First-principles data

Calculations on the (100) surface of TiV3 (P4/nmm) (6.0 Å film) with r2SCAN yield a mean distance to the closest neighbouring atom of 2.505 Å, a film thickness measured between the outermost atomic centers of 4.518 Å and a shortest interatomic contact of 2.390 Å. Calculations on the (11-20) surface of Mn4GaC2As (P-6m2) (4.4 Å film) with PBEsol yield an E_vac − EF of 4.6 eV. With HSE06, we obtain for a neutral scandium antisite on the rhodium site (14-fold site) in Ga3Rh4Sc (R-3m, no. 166) (pure-element reservoirs, 32-atom supercell) (remark: doubtful: it includes the strain energy of another functional's geometry) a defect formation energy of 1.5 eV. With r2SCAN+rVV10, we obtain for Ga2AgSc2 (C2/m, no. 12) an average DOS within approximately ±0.4 eV of the Fermi level of 0.576 states/eV per atom. With r2SCAN, we obtain for Ca2MgZnN (P4/mmm) a ρ_calc of 2.991 g/cm^3, a mean distance to the closest neighbouring atom of 2.474 Å, a cell length a of 4.927 Å, a unit-cell parameter c of 4.204 Å, an average distance d_avg from Ca to the 2 nearest atoms of 2.464 Å and an average distance d_avg from Mg to the 2 nearest atoms of 2.102 Å. Calculations on CoSc5 (C2/m, no. 12) with PBEsol yield an average DOS within approximately ±0.2 eV of the Fermi level of 1.303 states/eV per atom, a VRH shear modulus G of 35.79 GPa, a VRH Young's modulus of 90.87 GPa, a Poisson's ratio (Voigt–Reuss–Hill average) of 0.270, a polycrystalline longitudinal sound velocity of 5.458 km s⁻¹ and a S-wave velocity of the polycrystalline material of 3.066 km s⁻¹. Calculations on a selenium dopant on a tellurium site (next to 3 Ca, 1 La and 2 Y) in Y3LaCa4Te8 (R-3m, no. 166) (1-in-16 replacement) with r2SCAN yield a ΔE_sub of -0.7 eV. Calculations on pyrite-type GeN2 with N12 yield a ΔEf of 0.3 eV atom⁻¹. Calculations on Al12GeP7As2Sb2 (P1, no. 1) (intermediate pair) with MS1 (remark: doubtful: it includes the strain energy of another functional's geometry) yield a binding energy Eb of the defect pair (negative for attraction) of 0.103 eV. With HSE06, we obtain for a lanthanum dopant on a calcium site in GaCaSrSi (Amm2, no. 38) (1-in-7 replacement) a ΔE_sub of -0.4 eV. With PET-OMAD-S (machine-learned potential), we obtain for SnHf2 (I4/mmm, no. 139) a wavenumber of the lowest-lying optical phonon at the Brillouin zone centre (negative if imaginary) of 145.3 1/cm. With PBEsol, we obtain for AuMgSr (001) (Pnma, no. 62) (t_film = 4.5 Å) (remark: doubtful) an E_vac − EF of 2.5 eV.